Simulation summary

substitutional aluminum at the Hf site in the 180° polarization domain wall lying on (010) in Pca2_1 Hf0.5Zr0.5O2, with the tetragonal pattern kept and the polar layers in register, cations ordered in planes that alternate along c, at -1% biaxial strain across the polar axis, charge -1, defect at (0, 0, 0) of the non-polar parent's cell, one defect per 53 Å² of wall; LDA on r2SCAN+rVV10 geometries (remark: not checked against measurements; the wall slides freely from some places; the wall is held partway through a step, so it depends on the defects' spacing; uncorrected for its images' field, which can attract the wall); defect-to-DW binding energy (positive means attraction) 0.447 eV
substitutional Sr on the Hf site with a paired O vacancy at the 180° domain boundary on the (100) plane in polar Pca2₁ Hf0.5Zr0.5O2, with the tetragonal pattern reversed and the polar layers in register, cations ordered in planes that alternate along c, charge 0, defect at (0, 0, 0) and (0.25, -0.25, 0.25) of the non-polar parent's cell, 3-fold O site, one defect per 51 Å² of wall; LDA on r2SCAN+rVV10 geometries (remark: not checked against measurements; the wall slides freely from some places); defect-to-DW binding energy (positive means attraction) 1.128 eV
substitutional nitrogen at the O site in the 180° polarization domain wall lying on (010) in Pca2_1 HfO2, with the tetragonal pattern kept and the polar layers in register, at -2% biaxial strain across the polar axis, charge -1, defect at (0.25, 0.75, 0.25) of the non-polar parent's cell, 3-fold O site, one defect per 52 Å² of wall; LDA on r2SCAN+rVV10 geometries (remark: not checked against measurements; the wall slides freely from some places; the wall is held partway through a step, so it depends on the defects' spacing; uncorrected for its images' field, which can attract the wall); defect-to-DW binding energy (positive means attraction) 0.508 eV
complex of B-for-Ga and Sc-for-Ga substitutions at a (21-30)-plane 180° domain wall in the wurtzite phase of GaN, an IDB* with a kink every 2½ cells, whose step moves those kinks, charge 0, defect at (0.333, 0.667, 0) and (-0.667, -0.333, 0) of the non-polar parent's cell, one defect per 87 Å² of wall; r2SCAN on r2SCAN+rVV10 geometries (remark: not checked against measurements); defect-to-DW binding energy (positive means attraction) 0.336 eV; magnitude of the defect energy difference between the two domains 0.000 eV
Fe_Ti–V_O defect complex at the 180° (100) domain wall in tetragonal BaTiO3, with a and b clamped to SrTiO3, charge +1, defect at (0.5, 0.5, 0.5) and (0, 0.5, 0.5) of the non-polar parent's cell, one defect per 65 Å² of wall; r2SCAN on r2SCAN+rVV10 geometries (remark: not checked against measurements; uncorrected for its images' field, which can attract the wall); defect-to-DW binding energy (positive means attraction) 0.039 eV; magnitude of the defect energy difference between the two domains 0.001 eV
La in place of Hf at the 180° domain wall on (010) in polar orthorhombic (Pca21) Hf0.5Zr0.5O2, with the tetragonal pattern kept and the polar layers in register, cations ordered in planes that alternate along c, at -1% biaxial strain across the polar axis, charge -1, defect at (0, 0, 0) of the non-polar parent's cell, one defect per 53 Å² of wall; PBEsol on r2SCAN+rVV10 geometries (remark: not checked against measurements; the wall slides freely from some places; the wall is held partway through a step, so it depends on the defects' spacing; uncorrected for its images' field, which can attract the wall); defect-to-DW binding energy (positive means attraction) 0.365 eV